{"formula": "Zr5VC2N4", "sg": "P-6m2", "xc": "DFT-PBEsol", "elastic stiffness coefficient c33 [GPa]": 549.0, "elastic stiffness coefficient c44 [GPa]": 100.3, "ν (Hill average)": 0.269, "v_L (polycrystal) [km s⁻¹]": 7.885, "v_t (polycrystal) [km s⁻¹]": 4.433, "Debye temperature derived from elastic moduli [K]": 650.0}
{"formula": "Zr3S4Te2", "sg": "P-3m1", "xc": "r2SCAN+rVV10", "elastic stiffness coefficient c33 [GPa]": 35.48, "elastic stiffness coefficient c44 [GPa]": 9.76, "ν (Hill average)": 0.229}
{"formula": "B2PBi", "sg": "R3m", "xc": "DFT-PBEsol", "elastic stiffness coefficient c33 [GPa]": 271.4, "elastic stiffness coefficient c44 [GPa]": 72.75, "ν (Hill average)": 0.203, "v_L (polycrystal) [km s⁻¹]": 5.703, "v_t (polycrystal) [km s⁻¹]": 3.483, "Debye temperature derived from elastic moduli [K]": 457.9}
{"formula": "Co-Al-Sn compound Co4Al3Sn", "sg": "P4/mmm", "xc": "hybrid DFT (HSE06)", "elastic stiffness coefficient c33 [GPa]": 328.0, "elastic stiffness coefficient c44 [GPa]": 48.82, "ν (Hill average)": 0.306, "v_L (polycrystal) [km s⁻¹]": 6.383, "v_t (polycrystal) [km s⁻¹]": 3.374, "Debye temperature derived from elastic moduli [K]": 490.7}